{"formula": "La4Pd3PtP2As2O4", "sg": "Fmm2", "xc": "MACE-MPA-0 (machine-learned potential)", "vt (polycrystal) [km/s]": 2.088, "Debye temperature from elastic constants [K]": 265.8}